Simulation summary

B2GP-PLYP-D3(BJ)//ωB97X-D3(BJ) gives the gas-phase dissociative ionization e⁻ + Co(CO)2(NO)(CNMe) → Co(CO)2(CNMe)⁺ + NO + 2 e⁻ (CNMe: methyl isocyanide) (remark: not checked against measurements) a thermochemical threshold energy at 0 K of 7.78 eV. LAK + Boltzmann transport with a constant mean free path gives BaCuBi (P6₃/mmc, no. 194) (r2SCAN structure) (remark: the same calculation in r2SCAN missed its lab check; without dispersion, so weakly bound layers or chains may lie too far apart; its Fermi surface is small, so slight doping could change this greatly; it has a gap, or nearly one, in some functional, so may be no metal; so anisotropic that a polycrystal's value can lie far from the mean) an ordinary weak-field Hall coefficient at 295 K (negative if electron-like) (field along a) of 216 ×10⁻¹⁰ m³/C, an ordinary weak-field Hall coefficient at 295 K (negative if electron-like) (field along c) of 1900 ×10⁻¹⁰ m³/C and an ordinary weak-field Hall coefficient at 295 K (negative if electron-like) (averaged over directions) of 778 ×10⁻¹⁰ m³/C. rev-vdW-DF2 predicts that the band of the O-H stretch of weakly hydrogen-bonded OH bonded to Hf (one mode per cell) at the reacting site after the step Mo(CO)6 → Mo(CO)5* + CO on OH-covered monoclinic HfO₂(1̄11) (2.3 terminal OH nm⁻², 2.3 bridging OH nm⁻²) (1.3 nm² cell) (remark: such values missed their lab check in r2SCAN+rVV10; the product may have lower forms) has a harmonic wavenumber of 3669 cm-1. HSE06 on r²SCAN geometries gives an O atom (neighbours Zn at 2.02 Å (which has 5 O), In at 2.12 Å (5 O), In at 2.19 Å (6 O), In at 2.23 Å (6 O); 2.54 Å from the defect) at an O vacancy (charge 0; the missing O was bonded to 4 In; nearest metals In at 1.7 Å, In at 2.3 Å, In at 2.6 Å, In at 2.7 Å and Ga at 3.4 Å) in amorphous In-Ga-Zn-O (In:Ga:Zn = 10:1:1) (remark: such values missed their lab check; a learned potential made the glass; it may ionize in a larger cell) a quadrupole coupling C_Q of ¹⁷O of -1.53 MHz and a field-gradient asymmetry η of 0.59. transition-state theory on r²SCAN+rVV10 gives the reaction C5H13O2Si* → C3H7* + C2H6O2Si* at a full inhibitor layer of trimethoxy(propyl)silane (bound by Si(nPr)(OMe)3 → SiC5H13O2* + CH3O*; 1.7 per nm²) on TiN(100) (clean surface) (1.78 nm² cell) (remark: this method missed its lab check on layers' densities and losses; an unconfirmed saddle; the products may lie far above their lowest places; the saddle may be that of another motion; with estimated vibrations) a log10 of the reverse rate constant in s⁻¹ (250 °C) of 12.7. r²SCAN predicts that an O atom (neighbours Zn at 1.96 Å (which has 3 O), Zn at 1.97 Å (4 O), In at 2.20 Å (4 O); 2.6 Å from the defect) at an O vacancy (charge +1; the missing O was bonded to 1 In and 2 Zn; nearest metals Zn at 1.6 Å, In at 2.0 Å, Zn at 2.5 Å, Zn at 3.3 Å and Zn at 3.4 Å) in amorphous In-Ga-Zn-O (In:Ga:Zn = 2:1:3) (remark: a learned potential made the glass; the structure isn't a minimum in HSE06; it may ionize in a larger cell; this form is never the stable one in HSE06) has a net s spin on the atom (in its PAW sphere) of 0.013 electrons and a net p spin on the atom (in its PAW sphere) of 0.112 electrons. RPBE//rev-vdW-DF2 predicts that the reaction CCN* → CN* + C* on Si-terminated IrSi(011) (axes b < a < c) has an activation barrier from the adsorbed reactant of 1.61 eV. rev-vdW-DF2 predicts that MoOF(a) → MoF(a) + O(a) on the Mo(110) surface with a preadsorbed carbon density of 8.9 atoms/nm² (1.12 nm² cell) (remark: the layer has a lower arrangement that the search missed; the surface itself rearranges; the layer rearranges into a higher form than its reference, and a lower one may exist; may include a further rebuilding of the surface) has a Mo-O distance in the transition state (breaking bond) of 3.21 Å, a magnitude of the transition state's imaginary frequency (rigid slab) of 110 cm-1, a net Bader charge on the adsorbate in the transition state of -0.71 e and a zero-point correction to the forward barrier of -0.01 eV. LAK on r²SCAN geometries gives an In atom (bonded to 5 O and 1 H; to 5 O without the defect; 1.97 Å from the defect) at an O vacancy holding one H (charge +1; as H on metal; the missing O was bonded to 3 In and 1 Ga; nearest metals In at 2.0 Å, In at 2.2 Å, In at 2.3 Å, Ga at 2.9 Å and In at 3.7 Å) in amorphous indium-gallium oxide (3:1 In:Ga) (remark: such values missed their lab check, which had only other elements; a learned potential made the glass) a quadrupole coupling C_Q of ¹¹⁵In of 197 MHz. HISS predicts that a Si dangling bond (backed by two Si and one O) with B in place of the Si near the interface of La-doped HfO2/SiO2 on Si(001) (0.4 Å into the Si from interface 4, the lower (001) face of Si against SiO2) (remark: one site in one model; not checked against measurements) has a passivation reaction energy (negative if exothermic) exchanging atoms with α-rhombohedral B and Si (Fermi level at mid-gap of Si) of -0.10 eV. r²SCAN gives Cd_{Al} in corundum (Al₂O₃) (in its lowest form at each charge) (remark: the supercell may bias an open shell's anisotropy; not checked against measurements) a lowest principal value of the elastic dipole (positive if it expands the crystal) (charge 0) of 14.5 eV, a middle principal value of the elastic dipole (positive if it expands the crystal) (charge 0) of 18.2 eV and a highest principal value of the elastic dipole (positive if it expands the crystal) (charge 0) of 20.9 eV. transition-state theory on rev-vdW-DF2//r²SCAN+rVV10 gives the reaction N-H* + Ru(dmpd)2 → N-Ru(dmpd)* + Hdmpd (Ru(dmpd)2 = bis(2,4-dimethylpentadienyl)ruthenium) at a full inhibitor layer of acetic acid (bound by AcOH + NH2* → C2H3O2* + NH3; 4.3 per nm²) on non-crystalline Si₃N₄ with 4.3 surface NH₂ and 4.3 surface NH per square nanometer (1.16 nm² cell, gas at 10 Pa) (remark: not checked against measurements; a higher saddle may lie on the way; a spectator ligand has slipped on or left its metal; its edge-sharing tetrahedra may be unusually reactive; one patch of a glass that a learned potential made; the slab has a lower form; with estimated vibrations) a Arrhenius activation energy of the reaction from the adsorbed state (250 °C) of 3.42 eV, a log10 of the rate constant of the reaction from the adsorbed state in s⁻¹ (250 °C) of -20.1, a log10 of the reverse rate constant in s⁻¹ (250 °C) of 9.2 and a log10 of the reaction probability per collision (250 °C) of -33.7. HISS gives the Sn_{Si}-Pt_{Si} complex in c-Si (net spin 1 μB at charge +1 and 0 μB at charge 0) (remark: the spin is unsure; this method missed its lab check) a transition level above valence band (+1/0) of 0.46 eV and a transition level below conduction band (+1/0) of 0.96 eV. ωB97M-V/SMD//B3LYP-D4 predicts that the second activated complex formed as H₃PO₄ splits the yttrium–oxygen bond of YCl₂(H₂O)-OY(OH)₂(H₂O) (a cluster mimicking Y₂O₃) in aqueous solution (3 further explicit waters, etchant at 1 mol/L, a path on which the metal first binds the new group; at this point: H transfer) has a Y-O Wiberg bond order (bond to the leaving group) of 0.31, an intrinsic atomic orbital charge on the central Y of 1.23 e and an intrinsic atomic orbital charge on the leaving O of -0.76 e. r²SCAN-D4//ωB97X-D3(BJ) gives the gas-phase ion-pair dissociation e⁻ + TaClBr₄ → TaBr₄⁺ + Cl⁻ + e⁻ (remark: not checked against measurements) a thermochemical threshold energy at 0 K of 6.86 eV. HSE06 on r²SCAN+rVV10 geometries predicts that the (112̄0)-oriented 180° domain wall in AlN with the wurtzite structure (the armchair inversion boundary, at -2% biaxial strain across the polar axis) (remark: not checked against measurements; small changes of the gap are unreliable) has a calculated band gap (of a single domain, on the supercell's k-mesh) of 6.02 eV, a calculated band gap (with the walls, on the supercell's k-mesh) of 5.92 eV, a valence band edge relative to a single domain's of 0.09 eV and a conduction band edge relative to a single domain's of -0.01 eV.